BaLaTe2 (11-20) surface (#166), slab thickness = 9.3 Å by r²SCAN => work function 2.52 eV
RhPd5 (100) surface (#65), slab thickness = 7.7 Å by SG4 => work function 5.03 eV
CaNiSb2 (100) surface (#129), slab thickness = 8.6 Å by PBEsol => work function 3.93 eV
PtAg2 (001) surface (#10), slab thickness = 12.3 Å by MS-B86bl (remark: doubtful) => work function 4.45 eV